DFT results

## orthorhombic BeCdMg2S4 (100) (space group Pmn2_1, orthorhombic)
r²SCAN+rVV10 results
surface energy: 0.68 J/m2

## AcGe3 (space group P63/mmc), (10-12) surface
r2SCAN results
surface energy: 0.54 J/m2

## cubic Co7Mn (111) (space group Fm-3m, cubic)
r2SCAN results
surface energy: 2.42 J/m2

## TaNb3N4 (space group P-6), (12-30) surface
r2SCAN results
surface energy: 2.96 J/m2

## tetragonal Ca4P2O (001) (space group I4/mmm, tetragonal)
r²SCAN+rVV10 results
surface energy: 0.81 J/m2

## trigonal ordered Ge0.75Si0.25 (10-13) (space group P3m1, trigonal)
r²SCAN+rVV10 results
remark: may be polar
surface energy: 1.43 J/m2

## monoclinic WSc4Lu2N8 (010) (space group Cm, monoclinic)
r2SCAN results
surface energy: 2.36 J/m2

## Ni3Pt2 (space group P-1), (102) surface
r2SCAN results
surface energy: 1.83 J/m2

## HfIrAs (space group Pnma), (210) surface
r2SCAN results
surface energy: 1.15 J/m2

## NaBaSnTaO6 (space group P42/mmc), (110) surface
r2SCAN results
remark: may be polar
surface energy: 1.24 J/m2

## trigonal PbCd2Zr5B8 (0001) (space group P3m1, trigonal)
r2SCAN results
remark: perhaps lowered by a distortion
surface energy: 0.70 J/m2

## tetragonal ordered Sn0.2Ge0.8 (501) (space group I4_1/a, tetragonal)
r²SCAN+rVV10 results
surface energy: 1.22 J/m2

## orthorhombic Be8BCl3F16 (011) (space group Imm2, orthorhombic)
r2SCAN results
surface energy: 0.50 J/m2

## rhombohedral CoFeTiSi (01-18) (space group R-3m, rhombohedral)
r2SCAN results
surface energy: 2.32 J/m2

## Y5Os4Ge10 (space group P4/mbm), (210) surface
r2SCAN results
surface energy: 1.47 J/m2

## triclinic Sr14K2Ge3Te9 (100) (space group P1, triclinic)
r²SCAN+rVV10 results
remark: may be polar
surface energy: 0.60 J/m2